First-principles data

Q: What does r2SCAN-D4//ωB97X-D3(BJ) give for the reactant complex (RC) for the ligand-exchange reaction WOF$_4$ + AlH$_3$ → WH(O)F$_3$ + AlH$_2$F in the gas phase (singlet spin state) (remark: not checked against measurements)?
A: The enthalpy at 298 K with respect to the infinitely separated reactants is -101.1 kJ/mol.

Task: estimate the RPBE//rev-vdW-DF2 result for the dissociation of adsorbed Al(CH$_3$CH(CH$_2$)CH$_3$)Cl$_2$ into adsorbed Al(CH$_3$CH(CH$_2$)CH$_3$)Cl and Cl on Al/Rh-terminated RhAl(110) (remark: no saddle was found on the path).
Answer: barrier along the proposed path, relative to the adsorbed reactant 0.13 eV and highest energy on the proposed pathway, relative to the vapor-phase reactant -0.52 eV

Task: estimate the RPBE//rev-vdW-DF2 result for SiH3OCH(CH3)2 adsorbed on Si-terminated C49-TiSi2(021) (axes a < c < b) (remark: the same calculation in rev-vdW-DF2 missed its lab check).
Answer: binding energy to the surface (negative if bound) 0.27 eV and formation energy relative to CH$_4$(g), H$_2$O(g), SiH$_4$(g) and H$_2$(g) 2.38 eV

Q: What does HSE06 give for Zr-doped polar orthorhombic (Pca2_1) HfO$_2$ with Zr on 75% of cation sites, the dopants filling adjacent cation planes normal to the polar phase's c axis in turn (zero external stress, Zr$_{24}$Hf$_8$O$_{64}$ periodic cell, one domain, index 1 for the long axis and 3 for the polar axis, pointing along P relative to fluorite) (remark: not checked against measurements)?
A: The C$_{11}$ is 363 GPa, the C$_{22}$ is 410 GPa, the C$_{33}$ is 402 GPa, the C$_{23}$ is 132 GPa, the C$_{13}$ is 103 GPa and the C$_{12}$ is 139 GPa.

Q: What does r2SCAN give for antimony interstitial in amorphous Ti$_{42}$C$_{17}$N$_{41}$ (inserted into the largest voids, then relaxed, average over sites) (remark: a learned potential made the glass)?
A: The net atomic charge of Sb from Bader analysis, saddle point of the easiest hop is 0.37 e, the atoms-in-molecules (AIM) volume of Sb at the saddle of the easiest diffusion jump is 25.1 Å³, the Sb magnetic moment at the saddle point of the easiest hop is 0.0 Bohr magnetons and the nearest-neighbor distance of Sb at the saddle point of the lowest-barrier hop is 2.14 Å.

Q: What does r2SCAN give for Mn on an interfacial Ti site (coherent interface, C54 TiSi$_2$(001) / O-terminated α-quartz SiO$_2$(0001)) (solute coverage of one atom per 0.59 nm², surface unit cells matched 1:1, relative rotation 0.1°, -2.9% and -3.4% strain on SiO$_2$, a < b < c setting) (remark: this method missed its lab check; an idealized interface, with no sites tried inside the SiO2; the fracture surfaces are metastable; the host has moments that may be an artifact; the conductor would break within itself first; the bare oxygen-rich face may have a lower form)?
A: The Rice-Wang change in work of separation per solute atom, solute on the TiSi$_2$ fracture surface (negative if embrittling) is -1.12 eV and the change in Griffith work of interfacial separation due to the solute, per unit area, solute on the TiSi$_2$ free surface after cleavage is -0.30 J m-2.

Q: What does r2SCAN give for the 11 non-hydroxyl O atoms (those within 4 Å of the defect) at interstitial H (charge +1; as a hydroxyl; nearest metals Ga at 2.3 Å, Ga at 2.4 Å, Zn at 2.6 Å, Zn at 2.6 Å and Ga at 2.9 Å) in amorphous InGaZnO4 (remark: not checked against measurements; a learned potential made the glass; without the cell's charged background, about 0.2 eV higher per unit of positive charge)?
A: The average initial-state O 1s BE shift vs. the same atoms in the defect-free cell is 0.10 eV.

Q: What does r2SCAN give for Ni on Ti's site in TiTaN2 (space group I41/amd) (an ordered alloy)?
A: The partial charge on nickel from Bader analysis is 0.46 e, the magnetic moment on the Ni atom is 0.0 Bohr magnetons, the defect relaxation volume is 2.4 Å³ and the minimum Ni-N distance is 1.92 Å.

Task: estimate the r2SCAN result for the (Ga$_\text{Ge}$ + P$_\text{Ge}$) complex in Ge (at the measured lattice, charge 0, C3v symmetry, atom: the defect's P, with 3 Ge and 1 Ga as neighbours).
Answer: on-site IFC along the stiffest principal axis (rest of the lattice fixed) 10.9 eV/Å², second-largest eigenvalue of the single-atom Hessian (all other atoms frozen) 10.9 eV/Å² and lowest eigenvalue of the single-atom Hessian (all other atoms frozen) 10.9 eV/Å²

Task: estimate the transition-state theory on optB88-vdW//r2SCAN+rVV10 result for the reaction O-H* + MoOCl4 → O-MoOCl3* + HCl on amorphous WO3 with 4.1 OH per nm² (a model of tungsten's native oxide) (1.46 nm² cell, gas at 10 Pa) (remark: r2SCAN+rVV10 missed its lab check on sticking probabilities; a lower path may exist; one patch of a glass that a learned potential made; the saddle may be that of another motion).
Answer: k$_B$ T² d ln k/dT for the reaction from the adsorbed state at 250 °C 0.73 eV, log k (base 10, k in s⁻¹) for the surface reaction from the adsorbed state at 250 °C 6.2, lg(k$_{rev}$/s⁻¹), T = 250 °C 8.1 and log10 of the reactive sticking coefficient at 250 °C -2.1

Task: estimate the RPBE result for Cu ad-cluster of 5 atoms on W(110) (lowest-energy geometry found, no chemical reaction with the support) (remark: the same calculation in r2SCAN+rVV10 missed its lab check).
Answer: island binding energy per atom with respect to well-separated adatoms (> 0 if bound) 0.14 eV, E$_{detach}$ (one atom to an isolated adatom) 0.20 eV, E/atom above the bulk metal -0.17 eV, average energy per atom needed to remove all atoms of the cluster from the surface to vacuum as free atoms 3.21 eV and fragmentation energy, N → 3 + 2 atoms, both fragments adsorbed 0.27 eV

Q: What does r2SCAN give for an O atom (bonded to 2 In and 2 Zn at 2.02 to 2.21 Å) in amorphous In-Ga-Zn oxide (In:Ga:Zn = 5:1:3) (defect-free, quenched sample 3) (remark: such values missed their lab check; a learned potential made the glass; the sign means little, as η is near 1)?
A: The ¹⁷O quadrupole coupling constant (C_Q) is -2.26 MHz and the asymmetry parameter of the nuclear quadrupole interaction is 0.97.

Task: estimate the RPBE//rev-vdW-DF2 result for the CN adsorbate on Mo(321) (remark: the same calculation in rev-vdW-DF2 missed its lab check).
Answer: reaction energy to form it from the gases CH$_4$, NH$_3$ and H$_2$ 1.09 eV

Q: What does CCSD(T)//ωB97X-D3(BJ) give for the gas-phase dissociative ionization e⁻ + PH2(CF3) → PH2 + CF3⁺ + 2 e⁻ (remark: not checked against measurements)?
A: The minimum energy thermochemically required for the reaction at 0 K is 12.11 eV.

Task: estimate the transition-state theory on rev-vdW-DF2//r2SCAN+rVV10 result for RuO4 adsorbed on a full inhibitor layer of butyltrihydroxysilane (bound by Si(nBu)(OH)3 → SiC4H11O3* + H*; 2.8 per nm²) on methylated amorphous SiO$_2$ with 2.8 × 10¹⁴ Si-CH$_3$/cm² and 1.4 × 10¹⁴ OH/cm² (SiOCH model) (lateral cell area 1.45 nm², under 10 Pa of gas) (remark: not checked against measurements; one patch of a glass that a learned potential made; the slab may have a lower form; with estimated vibrations).
Answer: log10 θ$_{eq}$ of the intact molecule at 250 °C, neglecting reactions -8.2

Q: What does scalar-relativistic PBE0 give for a free pair of neutral phosphorus and yttrium atoms (lowest-lying state found, central collision (b = 0), energy in the centre-of-mass frame) (remark: not checked against measurements)?
A: The minimum approach distance at an energy of 1000 eV is 0.524 Å and the minimum approach distance at an energy of 3000 eV is 0.3486 Å.